{"formula": "trigonal BiCoRhO6", "sg": "#149", "xc": "r2SCAN+U", "d ln M/d ln V": 4.70, "bulk modulus [GPa]": 110}
{"formula": "hexagonal Ba3MgRh2O9", "sg": "#194", "xc": "DFT (r2SCAN)", "d ln M/d ln V": 0.18, "bulk modulus [GPa]": 116}